Simulation summary

O-covered Mo(110) under a strain of +2.1% by BEEF-vdW (VASP, free layers: 2, k points: 12, layers: 4) -> O adsorption energy at 1/4 ML -4.13 eV, O adsorption energy from 1/4 to 1/2 ML -3.83 eV, O adsorption energy from 1/2 to 1 ML -3.34 eV, upright O vibration at 1/4 ML 453 cm⁻¹
O/Co/Co/Ni(111) by PET-MAD (a learned potential) -> O adsorption energy at 1/4 ML -4.11 eV, O adsorption energy from 1/4 to 1/2 ML -3.40 eV, O adsorption energy from 1/2 to 1 ML -2.25 eV, upright O vibration at 1/4 ML 540 cm⁻¹